Calculated properties

## Pt in place of one Si atom 4.5 Å below the Si-terminated hexagonal MoSi2(10-11) surface
BEEF-vdW on rescaled rev-vdW-DF2 geometries results
remark: the same calculation in rev-vdW-DF2 missed its lab check on pure metals
reaction energy ΔE for host + Pt(s) → Pt-substituted host + Si(s): 1.42 eV